At the r2SCAN level, PdAgZnCd [#216] shows a N(E) within ~0.2 eV of EF of 0.297 states/eV per atom, an average electron speed at the Fermi level of 12.49 10⁵ m/s, a modulus of rigidity (Hill average) of 17.39 GPa, a Hill-averaged Young's modulus of 49.73 GPa, a C11 of 121.6 GPa and a C12 of 116.0 GPa.